{"compound": "tetragonal InS", "space_group": "I4/mcm", "system": "+1.5% strain along the [001] axis, no transverse cell relaxation", "measured": "unstrained InS (β, orthorhombic): smallest direct gap = 2.58 eV", "method": "LDA", "computed minimum direct band gap [eV]": 0.250}
{"compound": "cubic Li2Pb", "space_group": "Fm-3m", "method": "PBEsol", "cell volume per atom [Å³ per atom]": 24}
{"compound": "rhombohedral Co4GaGe3", "space_group": "R3", "system": "-1% equibiaxial strain in (11-20)", "method": "PBEsol", "net spin moment [μ_B/atom]": 0.1}
{"compound": "Pd2Ni2GeSi3", "space_group": "Pm", "method": "SevenNet-l3i5 (machine-learned potential)", "cell volume per atom [Å³ per atom]": 14}